Calculated properties

## AlHI2 adsorbed on the Al/Sc-terminated Al3Sc(111) surface
rev-vdW-DF2 results
remark: some starts fell apart, so it may be short-lived
shortest bond from adsorbate Al to surface Al: 2.65 Å
shortest bond from adsorbate Al to surface Sc: 3.08 Å
shortest bond from adsorbate I to surface Sc: 3.00 Å
shortest bond from adsorbate I to surface Al: 3.21 Å
Al-H bond length within the adsorbate: 1.59 Å
longest Al-I bond length within the adsorbate: 2.83 Å